Calculated properties

crystal & case & functional & remark & assigned motion's contribution to the vibrational band [%] \\
\hline
α-cristobalite SiO$_2$(101) with a single-silanol density of 4.9 nm⁻² & band of the skeletal bend at CH bonded to two C and O (mixed with the skeletal bend at Al bonded to C and three O; rock of CH3 bonded to C; one mode per cell) at the reacting site after the step O-SiMe3* + AlMe2(OiPr) → O-AlMe(OiPr)* + SiMe4 (earlier: SiMe3(NMe2) binds at O-H and loses NMe2 as HNMe2), supercell cross-section 1.6 nm² & r2SCAN+rVV10 & the product may have lower forms & 38 \\
hydroxylated (0001) surface of α-Al$_2$O$_3$ at a bridging OH coverage of 15.3 nm⁻² & band of the skeletal bend at C bonded to O and Ru (mixed with the skeletal bend at C bonded to three C and Ru; skeletal bend at Ru bonded to six C and O; the 3rd highest in wavenumber of 3 such; one mode per cell) at the reacting site after the step Ru(dmbd)(CO)3 → Ru(dmbd)(CO)2* + CO (dmbd = 2,3-dimethylbutadiene), supercell cross-section 1.4 nm² & r2SCAN+rVV10 & the product may have lower forms; less sure, as it couples to atoms that were held & 22 \\
β-Si3N4(0001) with 6.0 NH2 and 6.0 NH per nm² & band of the rock of CH2 bonded to C and N (mixed with the rock of CH3 bonded to C; the lower in wavenumber of 2 such; one mode per cell) at the reacting site before the step N-Hf(NH2)(NEtMe)2* + NH3 → N-Hf(NH2)2(NEtMe)* + HNEtMe (earlier: Hf(NEtMe)4 binds at N-H and loses NEtMe as HNEtMe, then NH3 replaces the grafted group's NEtMe with NH2, releasing HNEtMe), 1.5 nm² cell & r2SCAN+rVV10 & - & 45 \\
(2×1) reconstruction of clean Si(001) & band of the scissor of GeH2 bonded to Ge (mixed with the scissor of GeH2 bonded to two Ge; one mode per cell) at the reacting site after the step Ge2H6(g) → Ge2H5* + H* (at neighbouring atoms of two dimers in one row (bare Si and bare Ge)), supercell cross-section 2.4 nm² & r2SCAN+rVV10 & the product may have lower forms & 69 \\
a-InGaZnO$_4$ with 6.9 surface OH sites per nm² & band of the Ga-O stretch of O bonded to Ga and Mo (mixed with the Mo-O stretch of O bonded to Ga and Mo; one mode per cell) at the reacting site after the step O-H* + MoO2Cl2 → O-MoO2Cl* + HCl, supercell cross-section 1.2 nm² & r2SCAN+rVV10 & one small patch, and a learned potential made the glass; the product may have lower forms; less sure, as it couples to atoms that were held & 64 \\
Ru(0001) + 1/4 ML O (hcp hollows, 2×2) & band of the rock of CH3 bonded to Al (mixed with the rock of CH3 bonded to Al and Ru; the lower in wavenumber of 2 such; one mode per cell) at the reacting site after the step AlMe3 → AlMe2* + Me*, supercell cross-section 1.0 nm² & r2SCAN+rVV10 & the product may have lower forms & 54 \\
a-HfO$_2$ with 6.7 surface OH sites per nm² & band of the antisymmetric Hf-O stretch of OH bonded to two Hf (mixed with the Hf-O stretch of O bonded to two Hf; the lower in wavenumber of 2 such; 2 modes per cell) at the reacting site after the step O-HfCl3* + H2O → O-HfCl2(OH)* + HCl (earlier: HfCl4 binds at O-H and loses Cl as HCl), supercell cross-section 1.2 nm² & r2SCAN+rVV10 & one small patch, and a learned potential made the glass; the product may have lower forms; less sure, as it couples to atoms that were held & 55 \\
bare Mo(110) & band of the rock of CH3 bonded to C (mixed with the bend of CH bonded to two C and N; C-C stretch of CH3 bonded to C; the 2nd highest in wavenumber of 8 such; 4 modes per cell) at the reacting site after the step SiH3(NiPr2) → SiH3* + NiPr2*, 1.1 nm² cell & r2SCAN+rVV10 & the product may have lower forms & 53 \\